DFT results

With LAK on r2SCAN geometries, we obtain for an O atom (bonded to 2 Ga and 1 Zn; 3.74 Å from the defect) at an O vacancy with one H 3.7 Å away (charge +1; as H on metal; the missing O was bonded to 3 In and 2 Zn; the metals nearest to the vacant site are Zn at 2.2 Å, In at 2.2 Å, In at 2.3 Å, In at 2.5 Å and Zn at 2.5 Å) in In-Ga-Zn oxide (amorphous, 2:1:3 metal atomic ratio) (remark: such values missed their lab check; a learned potential made the glass) an electric quadrupole coupling constant C_Q of the O-17 nucleus of 5.00 MHz.
Calculations on an O atom (bonded to 1 In and 2 Ga at 1.88 to 2.13 Å) in In-Ga-Zn oxide (amorphous, 2:3:1 metal atomic ratio) (pristine structure from quench run 5) with LAK on r2SCAN geometries (remark: such values missed their lab check; a learned potential made the glass) yield an electric quadrupole coupling constant C_Q of the O-17 nucleus of 5.55 MHz.
Calculations on an O atom (bonded to 2 In and 1 Ga; to 2 In and 2 Ga without the defect; 2.03 Å from the defect) at an O vacancy (charge 0; the missing O was bonded to 3 In and 1 Ga; nearest metals In at 2.0 Å, In at 2.1 Å, In at 2.1 Å, Ga at 2.3 Å and Ga at 4.0 Å) in In-Ga-O in the amorphous phase (In:Ga at. ratio 2:1) with LAK on r2SCAN geometries (remark: such values missed their lab check; a learned potential made the glass; it may ionize in a larger cell) yield an electric quadrupole coupling constant C_Q of the O-17 nucleus of 4.91 MHz.
With r2SCAN, we obtain for an O atom (bonded to 1 In, 1 Ga and 2 Zn; 3.49 Å from the defect) at an O vacancy (charge +2; the missing O was bonded to 1 In, 2 Ga and 1 Zn; nearest metals Zn at 2.4 Å, Ga at 2.5 Å, In at 2.8 Å, Ga at 2.9 Å and Ga at 3.5 Å) in In-Ga-Zn oxide (amorphous, 3:2:1 metal atomic ratio) (remark: such values missed their lab check; a learned potential made the glass) an electric quadrupole coupling constant C_Q of the O-17 nucleus of -1.95 MHz and an asymmetry parameter η of the electric field gradient tensor of 0.83.